Computed values

When a neutral palladium vacancy (VPd) (next to 4 Ge, 4 Ni, 4 Pd and 1 Si) in Pd₂Ni₂GeSi (space group P4mm, no. 99) (pure-element reservoirs, 24-atom supercell) is calculated with PBEsol, the defect formation energy is 1.77 eV. When neutral interstitial fluorine (Fᵢ) in Rb₂PdF₅ (space group P4/mmm, no. 123) (pure-element reservoirs, 32-atom supercell) is calculated with PET-MAD-S 1.6 (machine-learned potential), the defect formation energy is -1.20 eV.